| compound | functional | shortest nearest-neighbor distance across the interface [Å] | interface dipole [eV] |
|---|---|---|---|
| cubic Nb$_{3}$Sn(111) on top of rhombohedral RbLuO$_{2}$(10$\bar{1}$4), lattice match 2 | r²SCAN+rVV10 | 2.03 | 3.16 |
| hexagonal AlB$_{2}$(10$\bar{1}$1) on top of hexagonal BaAgSb(11$\bar{2}$0) | r²SCAN+rVV10 | 2.23 | 1.45 |
| hexagonal Mo$_{2}$GaC(10$\bar{1}$2) on top of tetragonal LaOCl(001) | r²SCAN+rVV10 | 2.60 | 0.396 |
| tetragonal FePt(101) on top of hexagonal AcBr$_{3}$(10$\bar{1}$0) | r²SCAN+rVV10 | 2.52 | 0.170 |